DFT results

## rhombohedral intermetallic SrCa3MgIn3 (space group R-3m), R-3m order with 50% unlike pairs
PBEsol results
theoretical band gap: 0.0 eV

## YSc2InN (space group P4/mmm)
HSE06 results
theoretical band gap: 0.0 eV

## GaBN2 (space group P3m1), -1% biaxial strain in the (0001) plane
GW (G₀W₀@r2SCAN) results
theoretical band gap: 4.9 eV

## monoclinic C6H4S4 (space group P2_1/c), at 1.5 GPa
DD-RSH-CAM results
theoretical band gap: 2.7 eV